## PtScMg (Pnma, orthorhombic)
DFT (r2SCAN) results
volume: 19 Å³/atom

## D024 Pt3Ti, Sc_Pt defect (site 1 of 2), 1 of 24 replaced
DFT (r2SCAN) results
lattice constant a: 5.559 Å
lattice constant c: 9.110 Å
mean distance from the doped site to its 12 nearest neighbours: 2.807 Å
change in volume per atom: 0.941 %

## Ga10Zn2In3P15 (P1, triclinic), dopants on mutually distant sites
PET-OMAD-S (machine-learned potential) results
interaction energy of the pair (negative for attraction): 0.415 eV

## Al2Se2S (P1, triclinic)
PBE0-1/3 results
calculated band gap: 4.1 eV

## Ir8ZrY3 (Cm, monoclinic)
r2SCAN+SOC results
remark: doubtful: the average over energy may be far from the value at the Fermi level itself, and can even change the other way
density of states within about 0.4 eV of the Fermi level: 0.734 states/eV per atom

## TaTiCrC3 (Cm, monoclinic), Mn_Cr defect (site 2 of 2), 1 of 4 replaced
MACE-MPA-0 (machine-learned potential) results
remark: doubtful
substitution energy: 0.7 eV

## Ga6NiLa2 (Fm-3m, cubic), (111) surface plane, thickness t = 5.1 Å
SevenNet-0 (machine-learned potential) results
surface energy: 0.8 J/m2

## CuRh5Sc2B2 (P4/mbm, tetragonal), neutral Sc_Rh defect (4-fold site), 40-atom host supercell, chemical potentials taken from the elemental phases
DFT (r2SCAN) results
formation energy: 1.8 eV

## SiC (Amm2, orthorhombic), (010) surface plane, thickness t = 9.4 Å
HISS results
calculated band gap: 0.0 eV
experiment: bulk SiC (4H, P63mc): band gap 3.3 eV

## Hf2ZrS4Se2 (Cm)
DFT-PBEsol results
hole mass (harmonic mean over directions): 0.299 m_e

## HfTi2Sb, (001) film, about 8 Å thick (on the ordered crystal's own axes), with Nb for the outermost Ti
HISS results
calculated band gap: 0.0 eV

## Cu2Ir2SO5 (Cm, monoclinic)
DFT (r2SCAN) results
density of states within about 0.4 eV of the Fermi level: 0.550 states/eV per atom

## ZrCl, 2D form
hybrid DFT (HSE06) results
density of states within about 0.4 eV of the Fermi level: 0.391 states/eV per atom

## rhombohedral beta-CuCNS, Ge_Cu defect, 1 of 16 replaced
DFT-PBEsol results
net spin moment of the cell: 1 μB
largest spin moment on one atom: 0.095 μB

## ordered AlAs0.25Sb0.75 (I-42m, tetragonal), neutral V_Al defect (site 2 of 2), supercell of 32 atoms
DFT (LDA) results
calculated widest gap near the Fermi level: 0.656 eV
calculated gap between filled and empty levels: 0.000 eV

## Ga2IrSc, (110)-oriented film, around 8 Å in thickness, indices relative to the ordered structure's axes, outermost Sc exchanged for Y
DFT (LDA) results
work function: 3.3 eV

## Ga4Rh (P-421c, tetragonal), (101) surface plane, thickness t = 7.9 Å
MS-B86bl results
remark: doubtful: it includes the strain energy of another functional's geometry
surface energy: 0.5 J/m2

## GaPd2RhSc4 (R-3m, rhombohedral)
DFT-PBEsol results
volume: 17 Å³/atom

## Al2BaS4 (I422, tetragonal), (100) surface plane, thickness t = 7.7 Å
HSEsol+SOC results
calculated band gap: 4.5 eV
experiment: bulk Al2BaS4 (cubic, Pa-3): band gap 4.1 eV

## MoTa5W2 (P4/mmm, tetragonal)
PET-OMat-S (machine-learned potential) results
volume: 17 Å³/atom

## ScCo (Pm-3m), W substituting for Sc, 1 in 16
DFT (LDA) results
remark: doubtful: it includes the strain energy of another functional's geometry
substitution energy: 1.0 eV

## Al5Ni3Ru2 (Cmmm, orthorhombic)
DFT-PBEsol results
density of states within about 0.2 eV of the Fermi level: 0.473 states/eV per atom

## Au2YbSi2, (100)-oriented film, ≈11 Å thick, Au → Ni substitution at the outermost Au sites
DFT-PBEsol results
remark: doubtful
density of states within about 0.2 eV of the Fermi level: 1.505 states/eV per atom

## NbTiHfN3 (P3m1, trigonal), S_N defect (next to 3 Hf and 3 Nb), 1 of 27 replaced
r2SCAN+rVV10 results
remark: doubtful: the result may have an error that comes from the set-up or the analysis
density of states within about 0.4 eV of the Fermi level: 0.390 states/eV per atom

## ScPdCuSn (F-43m)
PET-MAD-S 1.6 (machine-learned potential) results
bulk modulus: 109 GPa

## Mo5V3N8 (P-6m2, hexagonal)
hybrid DFT (HSE06) results
formation energy: -0.7 eV/atom

## K2NiF4-type Ca2SiO4, Ru_Si defect, 1 of 5 replaced
r2SCAN+rVV10 results
substitution energy: 6.5 eV

## Gd2SCl4 (C2/c, monoclinic)
DFT (r2SCAN) results
calculated band gap: 3.0 eV

## Zn3MgSSe3 (P3m1, trigonal), (11-20) surface plane, thickness t = 6.0 Å
DFT-PBEsol results
electron affinity: 3.5 eV

## Zr6AlO (R-3)
HISS results
density of states within about 0.2 eV of the Fermi level: 0.544 states/eV per atom

## Cr2Ir3Rh9Pd2 (Fmm2)
DFT (r2SCAN) results
density: 13.59 g/cm³
mean distance to the nearest neighbour: 2.668 Å
lattice constant a: 7.629 Å
lattice constant b: 7.630 Å
lattice constant c: 15.28 Å
mean distance from Rh to its 12 nearest neighbours: 2.699 Å

## GaMnMoC (P-3m1, trigonal), Cd_Ga defect, 1 of 8 replaced
DFT-PBEsol results
density of states within about 0.4 eV of the Fermi level: 0.514 states/eV per atom
spin polarisation near the Fermi level: -17.74 %
net spin moment of the cell: 17.57 μB
largest spin moment on one atom: 2.156 μB